First-principles data

FeCoNi (space group I4mm); DFT-PBE; density of states N(E) averaged over approximately E_F ± 0.4 eV: 1.073 states/eV per atom; spin polarization P close to the Fermi level: -62.35 %; largest single-site spin moment (m_max): 2.629 μ_B
AgAu5In2O4 (space group Pm); DFT-r2SCAN; density of states N(E) averaged over approximately E_F ± 0.4 eV: 0.166 states/eV per atom
AgW (space group Pm-3m); vdW-DF-cx; density of states N(E) averaged over approximately E_F ± 0.4 eV: 1.087 states/eV per atom; ΔE_mix vs. Im-3m W and Im-3m Ag: 1162 meV per atom
Au2LaSi2 (space group I4/mmm), silver incorporated on the gold sublattice, site fraction 1/10; WC; density of states N(E) averaged over approximately E_F ± 0.4 eV: 0.279 states/eV per atom
GeSi3C3Sn (space group P3m1), B substituting for C (next to 3 Si and 1 Sn), 1 in 12; DFT-PBE; density of states N(E) averaged over approximately E_F ± 0.4 eV: 0.089 states/eV per atom
rhombohedral Bi (space group R-3m); DFT-PBE (remark: doubtful); density of states N(E) averaged over approximately E_F ± 0.4 eV: 0.188 states/eV per atom
C2SiTa (space group P63mc), neutral silicon on the carbon site (next to 3 Si and 1 Ta), 32-atom simulation cell; revPBE; density of states N(E) averaged over approximately E_F ± 0.4 eV: 0.320 states/eV per atom
Ga2AlN2As (space group P3m1), Sn substituting for Al, 1 in 4; DFT-PBEsol; density of states N(E) averaged over approximately E_F ± 0.4 eV: 0.177 states/eV per atom
AgAl6 (space group C2/m), neutral aluminum on the silver site, 28-atom simulation cell; AM05; density of states N(E) averaged over approximately E_F ± 0.4 eV: 0.358 states/eV per atom
cobalt (space group I4/mmm), ε_biaxial = +2.4%, strain plane (001); DFT-PBE; density of states N(E) averaged over approximately E_F ± 0.4 eV: 1.148 states/eV per atom; spin polarization P close to the Fermi level: -72.78 %; largest single-site spin moment (m_max): 1.765 μ_B [measured: unstrained Co (P63/mmc): ordered moment = 1.72 μB (for Co, 0 K, neutron diffraction)]
ordered W0.6Mo0.4N (space group Cm), neutral boron at an interstitial site, 30-atom simulation cell; DFT-PBEsol; density of states N(E) averaged over approximately E_F ± 0.4 eV: 0.405 states/eV per atom
CsCl-type MoTa; revPBE; density of states N(E) averaged over approximately E_F ± 0.4 eV: 0.733 states/eV per atom